Compound; Space group; Case; Method; Result
Sn5Mn8Ti7; Cmcm, no. 63; (001) surface; r2SCAN; surface energy 1.25 J/m2
CuMoSi2; Cm, no. 8; -; r2SCAN; volume 12.9 Å³/atom